Calculated properties

Calculations on P63/mmc RhTe(10-10) on Fm-3m Cu(110), fit 3 with r2SCAN+rVV10 yield an ideal work of separation of 1.92 J/m^2, a shortest nearest-neighbor distance across the interface of 2.45 Å and a Φ(RhTe) − Φ(Cu) of 0.270 eV.
With r2SCAN+rVV10, we obtain for TiN (100) with a Ti (10-10) overlayer an ideal work of separation of 3.60 J/m^2, a shortest nearest-neighbor distance across the interface of 2.01 Å and a Φ(Ti) − Φ(TiN) of 1.14 eV.
With r2SCAN+rVV10, we obtain for CuGaS2 (110) with a Mg2Sn (110) overlayer, coincidence cell 3 an ideal work of separation of 0.843 J/m^2, a shortest nearest-neighbor distance across the interface of 2.38 Å and an interface dipole barrier of -0.989 eV.
Calculations on BaHBr (001) with a Mo (100) overlayer with r2SCAN+rVV10 yield a shortest nearest-neighbor distance across the interface of 2.77 Å and an interface dipole barrier of 0.633 eV.